Simulation summary

## Mo4O3(PO4)2 [P-1]
r²SCAN+U results
bulk modulus K: 134 GPa